DFT results

Rb2SiP2 (Ibam), on the lattice of K2SiP2 by PBEsol (remark: without LO-TO splitting) -> highest optical phonon frequency at Γ 497 1/cm
Y2InP (R-3m) by SevenNet-l3i5 (machine-learned potential) (remark: without LO-TO splitting) -> highest optical phonon frequency at Γ 295 1/cm